Crystal	Space group	Functional	G [GPa]	Young's modulus [GPa]
Al₉Fe₄	I4/mmm, #139	r²SCAN	100	235
BaMn₂Sb₂	I4/mmm, #139	r²SCAN	21	53
CoV	Pm3̄m, #221	r²SCAN	105	270
Cs₃IO₃Te	P3, #143	r²SCAN	4	11